First-principles data

1. second intermediate in the aqueous cleavage of the Si-Si bond of Si(OH)-Si across the dimer of a nine-atom cage cut from Si(100) and capped with H (a cluster model of silicon) by HF, 3 further explicit waters, etchant at 1 mol/L, associative path; at this point: with the bond broken and a new group on the center: ωB97M-V/SMD//B3LYP-D4 intrinsic atomic orbital charge on the central Si 1.13 e, intrinsic atomic orbital charge on the leaving Si -0.43 e, Si-F Wiberg bond order (new bond) 0.62
2. bond scission of adsorbed CH3CH2CHCH2 that gives CH3CHCHCH2* and H* on rhodium (111): RPBE//rev-vdW-DF2 (remark: not checked against measurements) reaction energy (each species adsorbed separately) -0.38 eV